Computed values

| Crystal | Case | Theory | Remark | Stable defect charge at E$_F$ − E$_V$ = 0, with E$_V$ that of a-InGaZnO$_4$ [e] | q at E$_F$ = E$_{CBM}$ of amorphous InGaZnO$_4$ [e] |
|---|---|---|---|---|---|
| N on O's site with added H near the interface of amorphous Al2O3 on amorphous InGaZnO4 | 2.7 Å into the amorphous InGaZnO4 from interface 2 | r²SCAN | one site in one model; shallow levels aren't counted; includes a wider rearrangement of the stack; its depth differs with its charge | 4 | 0.00 |
| H interstitial near the amorphous SiO$_2$/amorphous InGaZnO$_4$ interface | amorphous InGaZnO$_4$ layer, 1.9 Å away from interface 2, bonded to 1 oxygen atom(s) when the charge is +1 and 1 when it is -1 | TASK | one site in one model; shallow levels aren't counted; the H stays a proton, with its electrons on the stack's own atoms | 1 | -1 |